boron arsenide (BAs) [P63/mmc], freestanding sheet, 4 layers by rev-vdW-DF2 → EA 5.1 eV